Formula	Functional	Remark	Interfacial work of separation [J m-2]
Fm-3m Yb(110) on Fm-3m BaO(100), fit 2	r2SCAN+rVV10	this method failed a lab check: work of separation	0.964